Computed values

Sc3NiCu2 (Cmmm) by hybrid DFT (HSE06) => bulk modulus 96 GPa
triclinic In2P2S2SeTe5 (P1), -0.5% uniaxial strain along [010] by DFT (r2SCAN) => volume 32.7 Å³/atom
monoclinic ordered Mg0.25Zn0.75S (Pm) by vdW-DF3-opt1 => volume 20.1 Å³/atom
tetragonal Al2FeMn (P4/mmm), -1% biaxial strain in the (100) plane by DFT (r2SCAN) => volume 13.5 Å³/atom